* In₂Ga₃P₂Bi₃ in R3m: HISS+SOC calculated band gap 0.0 eV